First-principles data

- diamond cubic Si, chromium–tin defect pair (Cr_i–Sn_Si), charge +1, spin 5/2, about C2v symmetry, nucleus: Si with 4 Si at 2.33 to 2.35 Å, 4.8 Å from the atom with the most spin, mean of 2 alike: PBEsol on HSE06 geometries (remark: the isotropic part lacks core polarization) isotropic ²⁹Si hyperfine coupling a -3.16 MHz, axial ²⁹Si hyperfine coupling b (A∥ = a + 2b) -0.40 MHz